First-principles data

With LDA on r²SCAN+rVV10 geometries, we obtain for the 180° domain wall on (100) in polar orthorhombic (Pca21) HfO2 (with the tetragonal pattern reversed and the polar layers in register, at -2% biaxial strain across the polar axis) (remark: not checked against measurements) an areal energy density of the domain wall of 174 mJ/m² and a barrier for the whole domain wall to move one step, with oxygen crossing the cation plane of 61.2 mJ/m².
Calculations on the 180° domain wall on (100) in polar orthorhombic (Pca21) ZrO2 (with the tetragonal pattern kept and the polar layers shifted by half a cell, at -1% biaxial strain across the polar axis) with HSE06 on r²SCAN+rVV10 geometries (remark: not checked against measurements) yield an areal energy density of the domain wall of 372 mJ/m².